Calculated properties

optB88-vdW//r²SCAN+rVV10 run on bare Mo(110), reaction MoO2Cl2 → MoOCl2* + O* at a full inhibitor layer of hexanethiol (bound by HexSH → C6H13S* + ½ H2; 5.9 per nm²), less one molecule per cell,, 1.54 nm² cell (remark: not checked against measurements; the inhibitors move aside, over an unknown barrier; the reference layer relaxed to a lower form; the top may be a constrained point on the way into the layer) finished: E_TS relative to the separated reactants = -0.38 eV, increase in TS energy caused by the inhibitor, relative to the uninhibited surface, each at its best site = 4.25 eV